Task: estimate the RPBE result for orthorhombic intermetallic LuCu2 [Imma, orthorhombic] (remark: not checked against measurements).
Answer: electron-phonon mass enhancement parameter λ 0.334, λtr (∥ a) 0.362, λtr (∥ b) 0.312, λtr,c 0.338 and ω_log 9.64 meV